Ti2MoZr6N3 (C2/m), -3% uniaxial strain along [010] | r2SCAN | largest Mo–ligand distance in the first coordination shell: 2.077 Å | mean lateral strain ε_lat: 0.859 %
Si4TaTi2Zr (Pm, #6) | AM05 | E_f: -0.82 eV per atom